DFT results

* Co₈SiGe₃ (Pm): GGA-PBEsol near-Fermi-level density of states (DOS, window half-width ≈ 0.4 eV) 1.097 states/eV per atom, spin polarization near the Fermi level -11.09 %, largest atomic spin magnetic moment 0.475 μB, ΔE_mix vs. Pnma Co₂Si and Pnma Co₂Ge 4.924 meV atom⁻¹